DFT results

r²SCAN run on Pd4Ag4Au5 [I4/m, No. 87] finished: asymmetry parameter η of the Ag EFG tensor = 0.19
r2SCAN+U run on quadruple perovskite LaMn3Cr4O12, 300 K finished: phonon frequency below which 50% of the heat is carried for a grain size of 100 nm = 103 cm⁻¹, phonon frequency below which 90% of the heat is carried for a grain size of 100 nm = 294 cm⁻¹
r2SCAN+rVV10 run on tetragonal ZnSnP2(101) on a tetragonal CuAlSe2(101) substrate, coincidence cell 2 finished: interfacial dipole = 0.10 eV
r2SCAN+rVV10 run on tetragonal Cu2HgSiTe4(110) on a tetragonal Pb2ZrTiO6(100) [perovskite (110)] substrate finished: interface separation energy = 0.35 J m-2, interfacial dipole = 2.21 eV
r²SCAN run on KFePt3O8 [Cm] finished: MFA critical temperature Tc = 191 K, Weiss temperature = -211 K, magnon band width = 19 meV, maximum magnon propagation speed = 8.9 km/s
r2SCAN with HSE06 band edges run on beta-anhydrous magnesium sulfate, substitutional vanadium impurity at the Mg site, under the most favorable growth conditions for the defect finished: formation energy at the VBM for charge state +3 = -4.10 eV, formation energy at the VBM for charge state +2 = -3.94 eV, formation energy at the VBM for charge state +1 = -2.54 eV, formation energy at the VBM for charge state 0 = 0.91 eV, formation energy at the VBM for charge state -1 = 8.48 eV
HSE06 run on Cs2LiNpCl6 [Fm-3m, No. 225] finished: computed energy band gap = 3.73 eV
r2SCAN + spin-orbit coupling run on Sc5Co2Sb [I4/mcm, No. 140] finished: MCA constant = 0.11 MJ/m³, MCA energy = 0.057 meV per magnetic atom